Simulation summary

* hafnon (HfSiO4), H–H complex (H_i–H_i), charge 0, C2 symmetry, local vibrational mode: the highest of 2, mainly a stretch of H-H: DFT (r2SCAN) harmonic frequency ω 4457 cm-1, harmonic frequency with both H atoms of the defect replaced by D 3153 cm-1
* GaAs (gallium arsenide), missing Ga atom (v_Ga), charge -1, spin 1, about C3v symmetry, nucleus: As with 4 Ga at 2.45 to 2.48 Å, 4.13 Å from the atom with the most spin, mean of 6 alike: DD-PBE0 on HSE06 geometries (remark: probably depends on the cell's size) CQ(⁷⁵As) 11.7 MHz, site spin magnetisation (Voronoi-cell integration) 0.043 electrons
* TiN(111)/monoclinic HfO2(001)/TiN(111) capacitor, Hf atom (bonded to 5 O at 1.99 to 2.39 Å and 1 Ti at 2.96 Å; 2.7 Å into the monoclinic HfO2(001) from the electrode's outer plane) in a stack: DFT (r2SCAN) (remark: one small model of the interface) ground-state Bader charge of Hf 2.16 e, number of extra electrons on the core-ionised atom in bands within approximately 1 eV of the Fermi level 0.36
* SiClF3 adsorbed on the (110) facet of Mo3Si with Si as the terminating layer: rev-vdW-DF2 intramolecular F–Si bond length of the adsorbed species 1.58 Å, intramolecular Si–Cl bond length of the adsorbed species 2.01 Å